Simulation summary

Compound & Space group & System & Method & Remark & Result \\
\hline
amorphous In-Ga-Zn-O (In:Ga:Zn = 3:2:1) & - & Zn atom (bonded to 5 O; 3.52 Å from the defect) at an O vacancy holding two H (charge +2; as one H on metal and a hydroxyl; the missing O was bonded to 2 In, 1 Ga and 1 Zn; nearest metals Zn at 1.8 Å, Ga at 1.9 Å, In at 2.8 Å, In at 2.8 Å and In at 3.2 Å) & LAK on r2SCAN geometries & such values missed their lab check; a learned potential made the glass; the sign means little, as η is near 1 & ⁶⁷Zn quadrupolar coupling constant C_Q -11.2 MHz \\
the gas-phase ligand exchange Ti(N(CH3)2)3Cp + SiH2Cl2 → Ti(N(CH3)2)2CpCl + SiH2ClN(CH3)2 & - & - & ωB97X-D3(BJ) & - & Δ‡S at 298 K and 1 bar (singlet PES, referenced to separated reactants) -233.3 J/(mol K); vibrational zero-point component of Δ‡H on the singlet PES referenced to the separated reactants 16.0 kJ/mol \\
HfO2 & Pca21 & Ta on Hf's site next to interstitial H, charge -3, spin 1/2, about C1 symmetry, nucleus: Ta with 1 H at 1.79 Å and 6 O at 2.11 to 2.35 Å, part of the defect and with the most spin & r2SCAN on HSE06 geometries & transition-metal guests' couplings missed their lab check; the electron may be partly the host's own; the orbital term is left out, and may be large; the isotropic part lacks core polarization; in a test radical the isotropic part was over 25% off the all-electron value & dipolar hyperfine coupling constant of ¹⁸¹Ta (T in A∥ = a_iso + 2T) 37.6 MHz \\
SiC & P6₃mc & Ni_i at the 90° Si-core Shockley partial in the basal plane, 4H polytype, Burgers vector 1/3⟨1-100⟩, line along ⟨11-20⟩, glide plane (0001), core structure: glide set, with the single-period reconstruction, one defect per 12.3 Å of line & r²SCAN & this method missed its lab check in Si; the clean core has a lower form, which was corrected for & defect–dislocation interaction energy at defect charge q = 0, with attraction counted as positive 1.73 eV; defect–dislocation interaction energy at defect charge q = +1, with attraction counted as positive 2.38 eV \\
m-Hf₀.₅Zr₀.₅O₂ (1̄11) slab in vacuum (P21/c, 6 cation layers) & - & Hf and Zr in alternate planes, bare, doped with 2 Nd for Hf and 1 O vacancy per 44 Å² cell, dopants in the second cation layer & one-shot HSE06 on r2SCAN+rVV10 orbitals and geometries & not checked against measurements; includes a move of the O vacancy to the surface & E_sol(Nd), hexagonal Nd₂O₃ consumed, monoclinic HfO₂ released 0.327 eV per Nd \\
a-InZnO (In:Zn = 5:1) & - & O atom (of a hydroxyl; neighbours In at 2.26 Å (which has 6 O), In at 2.32 Å (5 O), In at 2.41 Å (6 O); H at 0.990 Å; 0.99 Å from the defect) at interstitial H (charge +1; as a hydroxyl; nearest metals In at 2.6 Å, In at 2.7 Å, In at 2.9 Å, In at 3.0 Å and In at 3.2 Å) & LAK with a full core hole on r2SCAN geometries & such values missed their lab check; a learned potential made the glass & oxygen K-edge absorption threshold shift ΔE relative to the same atom in the absence of the defect 2.17 eV; E_centroid(with defect) − E_centroid(without defect) for the same atom's O K-edge absorption 1.00 eV \\
Ir(CH₂CHCH₂)(CO)₃* + H* → Ir(CO)₃* + CH₃CHCH₂* on Ir(211) (5.5 H/nm² precoverage) & - & 1.82 nm² cell & harmonic transition-state theory on r2SCAN+rVV10//rev-vdW-DF2 & the same calculation in rev-vdW-DF2 missed its lab check on clean surfaces' barriers; an adsorbed state may be short-lived; it may split as it lands; only an estimate, as no saddle converged; may be too fast, as any rise to the separated fragments isn't counted & log10(kf/s⁻¹) at 200 °C, per site at unit coverages 5.7; log10(kf/s⁻¹) at 300 °C, per site at unit coverages 6.9; log10(kf/s⁻¹) at 400 °C, per site at unit coverages 7.7 \\
gaseous W(iPr-amd)(C5Me5)(C3H9NSi) (C3H9NSi has SMILES C[Si](C)(C)[N-2]) & - & from the crystal with space group P21/c, 8 formula units per primitive cell & r2SCAN on an unrelaxed geometry taken from a crystal & - & relative energy of S = 1, referenced to S = 0 185 kJ/mol \\
La-doped cubic SrTiO₃ (Pm-3m) with 12.5% of the Sr sites substituted (2.1×10²¹ cm⁻³) & - & periodic array of neutral dopants, at the undoped r2SCAN lattice, no spin-orbit coupling & TASK on r2SCAN geometries & not checked against measurements; forms that distort the whole host were lower & εF − εc for rigid undoped-host bands at matched electron concentration 0.203 eV; DOS(EF) of the pristine host under equivalent rigid-band electron doping 1.7e+22 per eV per cm³ \\
bixbyite In₂O₃ & - & complex formed by a hydrogen interstitial and substitutional carbon on the oxygen site, net spin 0 μB at charge +3 and 1 μB at charge +2, in a metastable form at charge +3 & DD-r2SCAN + one-dimensional multiphonon theory with HSE06 coupling & it has rearranged away from the named sites; one charge is never the lowest (negative U); from an extrapolated curve; other routes probably dominate; such values missed their lab check badly, and real capture can be far faster & direct multiphonon electron capture cross-section at room temperature, charge state +3 8.6e-16 cm² \\
pristine Cu(111) & - & Si atom (bonded to 2 H and 2 N, and to 2 Cu of the surface) of intact adsorbed SiH2(NMe2)2, coverage 1.14 per nm² & PBEsol ΔSCF on r2SCAN+rVV10 geometries & not checked against measurements & core-level Si 2p3/2 binding-energy shift (relative to Si bonded to 2 H and 2 N in gaseous SiH2(NMe2)2, after adding the adsorbate-free surface's work function) -0.60 eV \\
α-cristobalite SiO₂(101) bearing 4.9 F per nm², subsequently dosed with 3.7 HF per nm² & - & recoil ejection of OSiF2(OH) from the surface, kick along the outward normal to the group OSiF2(OH) as a whole, which has 1 O-Si bond to the surface and whose O lies 2.60 Å below the highest atom, 1.63 nm² cell at 0 K, one trajectory after a recoil of 12.48 eV & r2SCAN molecular dynamics & - & max. displacement in the slab as the OSiF₂(OH) group gets clear 1.82 Å \\
H at an interstitial site in amorphous In-Hf oxide (In:Hf = 5:1 at. ratio) & - & 155-atom sample no. 3 & HISS + transition-state theory with r2SCAN prefactors & a learned potential made the glass; the activation energy is too high, to judge by measurements on In-Ga-Zn oxides & log10 of the defect diffusion coefficient in cm²/s for charge state +1 at 100 °C -18.0; log10 of the defect diffusion coefficient in cm²/s for charge state +1 at 200 °C -14.5; log10 of the defect diffusion coefficient in cm²/s for charge state +1 at 300 °C -12.2; log10 of the defect diffusion coefficient in cm²/s for charge state +1 at 400 °C -10.5 \\
surface Si₃H₈ splitting into SiH₃SiH₂ and SiH₃, all adsorbed, on Co/Si-terminated CoSi(100) precovered with 3.4 CH₂CHCH₂ per nm² & - & 1.17 nm² cell & harmonic transition-state theory on RPBE//rev-vdW-DF2 & the layer rearranges into a higher form than its reference, and a lower one may exist; it may split as it lands; the barrier may be far too high, as the path may not begin at the reactant's lowest pose; a lower path, on which other bonds change too, may exist; the reactant is unbound in this method, so this means little & log10(k1/s⁻¹), forward step, T = 200 °C -13.5; log10(k1/s⁻¹), forward step, T = 300 °C -9.2; log10(k1/s⁻¹), forward step, T = 400 °C -6.1 \\
ordinary As-As bond with 2 additional fluorine atoms close to the interface between an Al₂O₃ overlayer and As-terminated GaAs(001) & - & 1.0 Å into the GaAs from interface 1, the upper As-terminated (001) face of GaAs against Al2O3 & r²SCAN & one site in one model; the passivant doesn't stay bonded at the defect; the defect moves or rebonds away from this site; not checked against measurements & energy released on binding 2 free F atoms at constant charge -1 9.94 eV; binding energy of 2 F atoms with respect to free atoms, positive for bound, Fermi level at the GaAs valence-band edge 10.78 eV; binding energy relative to 2 atomic F (positive if bound), Fermi level at the center of the GaAs bandgap 11.64 eV; energy gained on binding 2 isolated fluorine atoms, Fermi level at the CBM of GaAs 12.49 eV \\
stibnite Sb2S3 & Pnma & interstitial Au & HSE & a lower state may be missing; spin-orbit coupling matters here, and is left out; less sure for a partly filled d or f shell; this method missed its lab check & (+1/-1) thermodynamic transition level above the valence band edge 1.28 eV; (+1/-1) thermodynamic transition level below the conduction band edge 0.56 eV \\